Computed values

amorphous Ga-Zn mixed oxide with a molar Ga-to-Zn ratio of 2:1, O atom (neighbours Ga at 1.86 Å (which has 4 O), Zn at 1.98 Å (4 O), Zn at 2.00 Å (5 O)), defect-free, quenched sample 3 by HSE06 ΔSCF on r2SCAN geometries (remark: not checked against measurements; a learned potential made the glass) → core-electron binding energy shift ΔCEBE of O 1s from the O mean in the defect-free film -0.84 eV
the product complex of the gas-phase ligand exchange RhF6 + SiCl4 → RhClF5 + SiCl3F, quartet by r2SCAN-D4//ωB97X-D3(BJ) (remark: not checked against measurements) → H − H(separated reactants) at 298 K -81.6 kJ mol⁻¹
polar orthorhombic (Pca21) Hf₀.₅Zr₀.₅O₂ with Gd on 12.5% of the cation sites and compensating vacancies on 3.12% of the O sites, clamped to the polar phase's (001) plane at +2% biaxial strain, in its own lowest orientation, one quasi-random Hf14Zr14Gd4O62 cell by HSE06 on r2SCAN+rVV10 geometries (remark: not checked against measurements; 4f levels left out) → HOMO energy relative to the polar Pca2_1 film, anion-aligned -0.02 eV, E_CBM − E_CBM(polar Pca21 film), aligned at the anions 0.04 eV
cleavage of the Si–Ge bond by HF in water for the SiF₃-Ge(GeH₃)₃ cluster model of SiGe, 3 further explicit waters, etchant at 1 mol/L, associative path by PBE0-D3(BJ)/SMD//B3LYP-D4 (remark: this method missed its lab check; the change with temperature is unreliable; B3LYP-D4 and ωB97M-V disagree, so the saddle may be misplaced; a lower path may exist; ωB97M-V's barriers for Ge and SiGe are far above those from measured etch rates) → decadic logarithm of the Eyring–Polanyi rate per bond in s⁻¹ at 80 °C with etchant at 1 mol dm⁻³ 0.2
fluorinated wurtzite ZnO(101̄0) with 11.9 F per nm², C atom (bonded to 3 H and C; one of 2 alike) of intact adsorbed iPrOH, coverage 0.75 per nm² by r2SCAN+rVV10 (remark: the surface is metastable, as it has a lower form; a bond of the surface opens) → d_C-H 1.09 Å, bond length d(C-C) 1.51 Å, height z (z = 0 at the top heavy atom of the adsorbate-free surface) 1.9 Å
all-amorphous HfO₂-on-In₃GaZn₂O₈ stack, added N atom (bonded to 1 H at 1.01 Å, 1 Ga at 1.87 Å, 1 Zn at 1.91 Å and 1 Hf at 2.17 Å; 0.6 Å into the amorphous In3GaZn2O8 from the interface) at N on O's site with added H (charge 0; 0.9 Å into the amorphous In3GaZn2O8 from the interface) in a stack by PBEsol ΔSCF on HSE06 geometries (remark: atoms' shifts narrowly missed their lab check; one small model of the interface) → N 1s peak position (binding energy, amorphous In₃GaZn₂O₈ VBM at zero, calibrated to one experimental peak) 395.81 eV
hydroxylated monoclinic HfO2(-111), with 2.3 terminal OH and 2.3 bridging OH per nm², then modified (added HCl: 0.8 per nm²), recoil ejection of Cl from the surface, kick along the outward normal to the Cl atom, which has 1 Cl-Hf bond to the surface and is outermost, 1.31 nm² cell at 0 K by DFT (r2SCAN) (remark: not checked against measurements) → energy required to fully detach neutral Cl without re-optimisation of any atomic positions 5.50 eV
coherent epitaxial film of Al₀.₂₅Ga₀.₇₅N on the (0001) surface of GaN, Ga atom (bonded to 3 N at 1.88 Å; 2.0 Å from the defect's centre; 6.0 Å into the GaN from the interface at the N face (000-1) of GaN) at interstitial H (charge +1; 5.0 Å into the GaN from the interface at the Ga face (0001) of GaN) in a stack by r2SCAN ΔSCF on HSE06 geometries (remark: atoms' shifts narrowly missed their lab check; one small model of the interface; the alloy is an ordered stand-in) → Ga 2p XPS chemical shift relative to the average binding energy inside defect-free GaN 1.10 eV
clean rutile GeO₂ (110) surface, ordered monolayer of the carboxylic acid C13H26O2 (R-COOH → RCOO* + H*, R = dodecyl, H* on a surface anion), 2.8 molecules per nm², 1 per cell by BEEF-vdW on rev-vdW-DF2 geometries (remark: this kind of calculation missed its lab check; sensitive to the slab's thickness; such changes were mostly too negative) → WF shift vs. uncoated substrate (flat-band vacuum-level step) -2.53 eV
Ta(110) with 0.8×10¹⁴ Cl/cm² on its terrace, etch step *Ta + *Cl → TaCl(g) (the Ta is an adatom, and takes Cl from the terrace), 1.23 nm² cell by r2SCAN+rVV10 → zero-point correction to the activation barrier -0.02 eV
ZrHfO₄ [Pc], silicon atom occupying a hafnium lattice site, net spin 1 μB at charge +1 and 0 μB at charge 0 by HISS + one-dimensional multiphonon theory with HSE06 coupling (remark: it has rearranged away from the named sites; the host also self-traps holes; near or past the s-wave limit, so it only shows fast capture; such values missed their lab check badly, and real capture can be far faster) → hole capture cross-section σ_p at 300 K via direct multiphonon emission, defect charge q = 0 before capture 2.2e-14 cm²
2H-MoS2 [P63/mmc], F on S's site next to O on S's site, 2H polytype, at the measured lattice, charge +1, C3v symmetry, local vibrational mode: the 2nd highest of 3, 2-fold degenerate by DFT (r2SCAN) → ν_harm(¹⁸O) − ν_harm(¹⁶O) for isotopic substitution of the defect O -25.6 cm-1